Calculated properties

| Crystal | Symmetry | System | Functional | Remark | Result | measured |
|---|---|---|---|---|---|---|
| InSb-I | - | neutral Li in an interstitial position, 32-atom cell, Sb-rich | DFT (LDA) | doubtful: it includes the strain energy of another functional's geometry | energy of formation -0.80 eV | - |
| 2H-AlN | - | (101̄0) slab, 8.1 Å film | DFT-PBE | - | ionization potential (IP) 5.62 eV | AlN (P63mc): ionisation energy 9.5 eV (air-exposed epitaxial film, unchanged after sputter and anneal, synchrotron ARUPS) |
| wurtzite BN | - | (112̄0) slab, 6.4 Å film | DFT-PBE | - | mean nearest-neighbor separation 1.496 Å; film thickness measured between the outermost atomic centers 5.030 Å; shortest interatomic distance d_min 1.417 Å | - |
| rhombohedral CSc₂Se | R3̄m | (112̄0) slab, 7.0 Å film | DFT-PBE | - | electron affinity χ 3.25 eV | - |
| rhombohedral AlGaIn₂O₆ | R3 | - | SevenNet-l3i5 (machine-learned potential) | - | heat of formation -1.96 eV/atom | - |
| orthorhombic AuCu₂Sn | Ama2 | (1 0 0) slab, 6.7 Å film | DFT-PBE | - | γ_surf 0.79 J/m² | - |
| defect chalcopyrite CdGa₂S₄ | - | neutral Cd vacancy, 35-atom cell, from the pure elements | PBE+D3 | doubtful: it includes the strain energy of another functional's geometry | energy of formation 4.18 eV | - |
| orthorhombic Cd₂Mg₂SeTe₃ | Pmmm | neutral Se vacancy, 32-atom cell, from the pure elements | AM05 | doubtful: it includes the strain energy of another functional's geometry | energy of formation 2.43 eV | - |
| trigonal S₃TeZn₄ | P3m1 | - | Stillinger-Weber (force field) | - | wavenumber of the lowest-lying optical phonon at the Brillouin zone centre (negative if imaginary) 55.23 cm-1 | - |
| cubic O₂Ru | Pa3̄ | (1 1 0) slab, 5.1 Å film | DFT-PBE | doubtful: it includes the strain energy of another functional's geometry | γ_surf 1.65 J/m² | - |
| orthorhombic Al₂Cu | Cmmm | neutral Cu vacancy, 36-atom cell | DFT-PBEsol | - | mean radial shift ⟨Δr⟩ of the defect's first neighbours (negative if inward) -0.010 Å; largest displacement of a host atom 0.084 Å | - |
| stishovite (O₂Si) | P4₂/mnm | Ag-for-Si substitution, 1 in 8 | DFT (LDA) | doubtful | net spin magnetization integrated over the cell 0.500 μ_B; highest spin moment of any atom 0.190 μ_B | - |